Calculated properties

HSE06 on r2SCAN geometries predicts that an O atom (bonded to 2 Ga and 1 Zn at 1.86 to 1.94 Å) in amorphous Ga-Zn mixed oxide with a molar Ga-to-Zn ratio of 5:1 (defect-free, melt-quenched sample 3) (remark: such values missed their lab check; a learned potential made the glass) has a quadrupole coupling C_Q of ¹⁷O of 4.60 MHz.

r2SCAN on HSE06 geometries gives a S atom occupying an O lattice site adjacent to a Ti atom occupying a Hf lattice site in baddeleyite-type hafnium dioxide (charge -2, spin 1, on the O site with 3 Hf at a mean 2.08 Å, about C1 symmetry, nucleus: O with 3 Hf at 2.10 to 2.15 Å and 1 Ti at 2.22 Å, 2.22 Å from the atom with the most spin) (remark: in a test radical the isotropic part was over 25% off the all-electron value) an isotropic ¹⁷O hyperfine coupling a of -0.99 MHz and an axial ¹⁷O hyperfine coupling b (A∥ = a + 2b) of 1.22 MHz.

optB88-vdW//rev-vdW-DF2 predicts that CH3CHNCH3 adsorbed on Co/Si-terminated CoSi2(110) (remark: the same calculation in rev-vdW-DF2 missed its lab check on binding energies) has a harmonic free energy of adsorption at 10 Pa (200 °C) of -0.36 eV, a harmonic free energy of adsorption at 10 Pa (300 °C) of -0.08 eV and a harmonic free energy of adsorption at 10 Pa (400 °C) of 0.19 eV.

r2SCAN meta-GGA predicts that an O vacancy with added H near the interface of GeO2 on Ge(001) (0.4 Å into the amorphous GeO2 from interface 1) (remark: one site in one model; the passivant doesn't stay bonded at the defect; not checked against measurements) has a binding energy (positive if bound) relative to a free H atom (charge +2 before and after) of 1.90 eV, a binding energy (positive if bound) relative to a free H atom (charge 0 before and after) of 2.27 eV, a binding energy (positive if bound) relative to a free H atom (charge -1 before and after) of 2.95 eV, a binding energy (positive if bound) relative to a free H atom (Fermi level at mid-gap of Ge) of 2.45 eV and a binding energy (positive if bound) relative to a free H atom (Fermi level at the CBM of Ge) of 2.58 eV.

one-shot HSE06 on r2SCAN+rVV10 orbitals and geometries predicts that a free-standing (111) film of 5 cation layers cut from polar orthorhombic (Pca21) Hf0.5Zr0.5O2 (polar axis c, Hf and Zr in alternate planes, with 1 × (O²⁻ added on the positive face and O²⁻ taken off on the negative face) per 45 Å² cell) (remark: not checked against measurements; includes the effect of the field from its faces' net charge) has an excess energy per surface area (mean of both faces, relative to the crystal) of 1.358 J/m², an energy relative to the bulk monoclinic (P21/c) phase of 450.9 meV per cation and an energy change from the bare film (per pair of charges put on the faces, negative if favorable) of 0.356 eV.

transition-state theory on RPBE//r2SCAN+rVV10 gives the etch step (*C)2(*CH)CH + H(g) → (*C)2CH2 + *CH• (H• breaking the C-C dimer bond) on diamond(100)(2×1) with each dimer atom capped by one H (1.01 nm² supercell) (remark: r2SCAN+rVV10 missed its lab check on barriers; semilocal DFT tends to lower or remove radicals' barriers) a log10 of the rate of crossing the barrier in s⁻¹ (from the gas at 1 Torr, per free site, 25 °C) of -22.1, a log10 of the rate of crossing the barrier in s⁻¹ (from the gas at 1 Torr, per free site, 250 °C) of -10.3 and a log10 of the rate of crossing the barrier in s⁻¹ (from the gas at 1 Torr, per free site, 600 °C) of -4.0.

r2SCAN meta-GGA gives a N atom occupying an O lattice site adjacent to a Na atom occupying a Mg lattice site in periclase (magnesia) (charge +4, Cs symmetry, local vibrational mode: the 3rd highest of 3) an angle of the motion from a ⟨111⟩ direction (for the defect's N) of 13 degrees.

PBEsol on rescaled r2SCAN geometries gives P trapped at a vacancy of Si in iridium monosilicide (Pnma, #62) (P with 6 Ir and 2 Si neighbors) (remark: not checked against measurements; the lowest interstitial has a host atom off its site, which may take a high barrier to reach; in the undisturbed crystal it would dissolve less, bind to vacancies more strongly and perhaps move faster) a binding energy of interstitial P to the vacancy (positive if they attract, without zero-point energy) of 5.37 eV and a binding energy of interstitial P to the vacancy (positive if they attract, with zero-point energy from r2SCAN) of 5.37 eV.

HSE06 hybrid DFT predicts that a Hf atom occupying a Si lattice site adjacent to a N atom occupying an O lattice site in low quartz (silicon dioxide) (minimum-energy configuration at every charge state) (remark: the supercell may bias an open shell's anisotropy; not checked against measurements) has a change in formation energy at a hydrostatic volume change of -1.5% (charge +1, Fermi level at the valence band top) of 36 meV, a change in formation energy at a hydrostatic volume change of +1.5% (charge +1, Fermi level at the valence band top) of -23 meV, a change in formation energy at -2% biaxial strain in the (001) plane (charge +1, Fermi level at the valence band top) of 101 meV, a change in formation energy at +2% biaxial strain in the (001) plane (charge +1, Fermi level at the valence band top) of -34 meV, a change in formation energy at -1% strain under uniaxial stress along [100] in the most favourable orientation (charge +1, Fermi level at the valence band top) of -72 meV and a change in formation energy at +1% strain under uniaxial stress along [100] in the most favourable orientation (charge +1, Fermi level at the valence band top) of -89 meV.

a mean-field microkinetic model on RPBE//rev-vdW-DF2 (worse than guessing on published processes) predicts that thermal atomic layer deposition of Ir by sequential exposure of Ir(100) to (η⁵-C₅H₅)Ir(η⁴-C₄H₆) and NH3 (doses: 10 Pa for 2 s then 100 Pa for 10 s, with 5 s purges) (remark: this model missed its lab check; the model has no sink for the precursor's carbon, so any that stays limits growth; no growth of Ir; that may be false, as this functional puts deposition too far uphill) has a net Ir growth per cycle (100 °C) of 0.00 atoms/nm², a net Ir growth per cycle (200 °C) of 0.00 atoms/nm², a net Ir growth per cycle (300 °C) of 0.00 atoms/nm² and a net Ir growth per cycle (400 °C) of 0.0050 atoms/nm².

HSE06 on r2SCAN geometries gives an O atom (bonded to 1 Ga and 3 Zn at 1.89 to 2.23 Å) in amorphous Ga-Zn mixed oxide with a molar Ga-to-Zn ratio of 1:5 (defect-free, melt-quenched sample 3) (remark: such values missed their lab check; a learned potential made the glass) a quadrupole coupling C_Q of ¹⁷O of 2.83 MHz.

r2SCAN+rVV10 gives layered hexagonal GaN co-doped with 4.17 cat% Mg and 4.17 cat% Ge, held flat (zero stress, one Ga44Mg2Ge2N48 special quasirandom structure (SQS)) a volume per cation site of 22.17 Å³ and a c/a ratio of 1.412.

HSE06 (partly with r2SCAN force constants) + T-matrix and Boltzmann transport predicts that Pd on Ga's site in β-Ga2O3 (C2/m) (octahedral Ga site, charge +1, no free-carrier scattering, 1e20 defects/cm³, averaged over directions) (remark: the same calculation in r2SCAN missed its lab check on dopants that give free carriers; the defect's scattering is probably a little low; probably a little high, from the phonon mesh) has a reduction of the lattice thermal conductivity at 300 K of 4.8 % and an added thermal resistivity at 300 K of 3.1 m K/kW.

PBEsol ΔSCF on r2SCAN+rVV10 geometries predicts that a surface Ni atom (bonded to 4 Si, and to N of the adsorbate; 0.4 Å above the adsorbate-free surface's top heavy atom) beside intact adsorbed HfCp(NMe2)3 on bare NiSi (010) substrate (Pnma axes, b < a, c) (adsorbate coverage of 0.44 per nm²) (remark: its lab check passed, but had no case like this; the thin slab distorts; the surface is metastable, as it has a lower form) has a core-level Ni 2p3/2 binding-energy shift (relative to the substrate's own line) of -0.65 eV.

HSE06 on r2SCAN geometries predicts that an In atom (bonded to 6 O at 2.12 to 2.28 Å) in amorphous In-Ga mixed oxide with a molar In-to-Ga ratio of 3:1 (defect-free, melt-quenched sample 5) (remark: such values missed their lab check, which had only other elements; a learned potential made the glass) has a quadrupole coupling C_Q of ¹¹⁵In of 118 MHz.

r2SCAN+rVV10 predicts that one N2 molecule in LaAlO3 with an amorphous structure (saddle point at a single cell's diffusion bottleneck, whose center is 1.44 Å from the closest atom of the guest-free glass, closest contact d(N–O) = 2.56 Å) (remark: a learned potential made the glass; bonds of the glass change; what the saddle joins is unconfirmed; the barrier is only a lower bound for its path; a lower path may be missing; the top is approximate, as no saddle converged) has a harmonic wavenumber of the guest with the glass held still (highest mode) of 2360 cm-1, a harmonic wavenumber of the guest with the glass held still (2nd highest mode) of 300 cm-1, a harmonic wavenumber of the guest with the glass held still (3rd highest mode) of 270 cm-1, a harmonic wavenumber of the guest with the glass held still (4th highest mode) of 190 cm-1 and a harmonic wavenumber of the guest with the glass held still (5th highest mode) of 170 cm-1.